Computed values

At the optB88-vdW//rev-vdW-DF2 level, the elementary step SiH3N(CH3)2* → SiH2N(CH3)2* + H* on the Si termination of NbSi2(10-12) at 5.2 nm⁻² I precoverage (in-plane cell area 1.53 nm²) (remark: the same calculation in rev-vdW-DF2 missed its lab check on clean surfaces' barriers; an adsorbed state may be short-lived; the surface itself rearranges; the layer rearranges into a higher form than its reference, and a lower one may exist; no saddle, as the path falls straight to the products) shows a ΔE_max of the proposed path vs. adsorbed reactant of 0.28 eV.